{"compound": "Hg6SSe5", "space_group": "P1", "system": "substitutional P impurity at the Se site (site 5 of 5), 1 out of 10", "method": "PET-OMat-S+D3(BJ) (machine-learned potential)", "substitution energy [eV]": 1.11}